Computed values

Q: What does r2SCAN+D3(BJ) give for RbK2P (space group Fm-3m)?
A: The harmonic mean of the directional hole effective masses is 1.143 m_e.

Task: estimate the MS2 result for NaCaBi (space group F-43m).
Answer: harmonic mean of the directional hole effective masses 1.436 m_e

Task: estimate the r2SCAN+D3(BJ)-ATM result for Cs3Li3As2 (space group R-3m).
Answer: harmonic mean of the directional hole effective masses 1.927 m_e

Q: What does PBEsol give for MgPbP2O8 (space group C2/m)?
A: The harmonic mean of the directional hole effective masses is 2.034 m_e, the GH is 50.64 GPa, the VRH Young's modulus is 124.0 GPa, the Poisson's ratio (Voigt–Reuss–Hill average) is 0.225 and the speed of sound (longitudinal, polycrystalline) is 5.423 km s⁻¹.

Task: estimate the r2SCAN+D3(BJ) result for LiScO2 (space group I-42d).
Answer: harmonic mean of the directional hole effective masses 3.008 m_e

Task: estimate the rSCAN result for Ba2ZrPdO6 (space group Fm-3m).
Answer: harmonic mean of the directional hole effective masses 2.601 m_e

Q: What does r2SCAN give for MgHg2Te3 (space group I-4m2)?
A: The harmonic mean of the directional hole effective masses is 0.134 m_e.

Q: What does vdW-DF3-opt2 give for Mg2SiGeAs4 (space group I-4)?
A: The harmonic mean of the directional hole effective masses is 0.181 m_e, the maximum zone-centre phonon frequency ω_max of the modelled cell is 370.1 1/cm and the mixing energy relative to MgSiAs2 and MgGeAs2 in the I-42d structure is -0.234 meV per atom.

Task: estimate the rSCAN result for RbKNaSb (space group P63mc).
Answer: harmonic mean of the directional hole effective masses 0.757 m_e

Q: What does LDA give for CaCu2SiS4 (space group I-42m)?
A: The harmonic mean of the directional hole effective masses is 0.701 m_e, the GH is 16.03 GPa, the VRH Young's modulus is 44.92 GPa, the second-order elastic constant C11 is 119.1 GPa and the second-order elastic constant C12 is 87.41 GPa.

Q: What does r2SCAN give for K2HfCl2Br4 (space group C2/m) (remark: doubtful)?
A: The harmonic mean of the directional hole effective masses is 1.517 m_e.

Task: estimate the PBEsol result for NaMgBN2 (space group I-4m2).
Answer: harmonic mean of the directional hole effective masses 1.422 m_e, GH 14.12 GPa, VRH Young's modulus 39.74 GPa, second-order elastic constant C11 83.61 GPa and second-order elastic constant C12 74.15 GPa

Q: What does PBEsol give for Ca3Al2Se6 (space group R3) (remark: doubtful)?
A: The harmonic mean of the directional hole effective masses is 2.085 m_e.

Task: estimate the EV93 result for PbHg4S4Se (space group R3m).
Answer: harmonic mean of the directional hole effective masses 0.251 m_e

Q: What does optPBE-vdW give for Be2Al2Si2P3N3 (space group P1) (remark: doubtful)?
A: The harmonic mean of the directional hole effective masses is 0.681 m_e.

Task: estimate the PBEsol result for Cs2Na2PoTe (space group Imma).
Answer: harmonic mean of the directional hole effective masses 0.786 m_e, GH 7.33 GPa, VRH Young's modulus 18.98 GPa, maximum zone-centre phonon frequency ω_max of the modelled cell 173.8 1/cm, mixing energy relative to CsNaPo and CsNaTe in the P4/nmm structure 1.554 meV per atom and Poisson's ratio (Voigt–Reuss–Hill average) 0.295

Task: estimate the r2SCAN result for CsK2LaI6 (space group R3) (remark: doubtful).
Answer: harmonic mean of the directional hole effective masses 5.120 m_e

Q: What does r2SCAN give for SrCuLaSe3 (space group P21/m) (remark: doubtful)?
A: The harmonic mean of the directional hole effective masses is 1.194 m_e.

Q: What does r2SCAN give for HfAuGa (space group F-43m)?
A: The harmonic mean of the directional hole effective masses is 0.681 m_e.

Task: estimate the r2SCAN result for NaGeAs (space group P63mc).
Answer: harmonic mean of the directional hole effective masses 0.354 m_e

Q: What does r2SCAN give for KRhTe2 (space group R-3m) (remark: doubtful)?
A: The harmonic mean of the directional hole effective masses is 0.645 m_e.

Task: estimate the r2SCAN+D3(BJ) result for Al2PAsO8 (space group Cmmm).
Answer: harmonic mean of the directional hole effective masses 1.317 m_e

Q: What does TASK give for Na2InYI6 (space group R3) (remark: doubtful)?
A: The harmonic mean of the directional hole effective masses is 2.630 m_e.

Q: What does r2SCAN give for HfSnGe2O8 (space group P2/m)?
A: The harmonic mean of the directional hole effective masses is 1.540 m_e.